Simulation summary

## MgF₂ in P3̄1m
HSEsol results
magnetization M: 0.00 μB per atom

## MgZnO2 in Pna21, (010) surface
r2SCAN results
surface energy: 1.35 J/m^2

## LuCuO2 in R-3m
r2SCAN results
cell volume per atom: 14.5 Å3/atom

## AuBe₇Si in P3̄m1
r2SCAN results
formation energy: 0.12 eV/atom

## ScTiAl₄ in F4̄3m
r2SCAN results
formation energy: -0.45 eV/atom

## Mg6GaO8 in Fm-3m
r2SCAN results
site magnetic moment (max.): 0.16 Bohr magnetons
magnetization: 0.08 T
Fermi-level spin polarization magnitude: 100 %

## Fe4B in P-421c
r2SCAN results
crystal density: 7.24 g cm⁻³
energy relative to competing phases: 168 meV per atom
E_coh per atom: 4.95 eV/atom
density of states at the Fermi energy: 0.50 per eV per atom
expt.: Fe4B (amorphous): density 7.4 g/cm³ (298 K)

## Ba6Sn7S20 in C2/c
r2SCAN+rVV10 results
crystal density: 4.22 g cm⁻³
energy relative to competing phases: 18 meV per atom
E_coh per atom: 4.28 eV/atom
expt.: Ba6Sn7S20 (monoclinic): density 4.236 g/cm³ (single crystal, X-ray diffraction)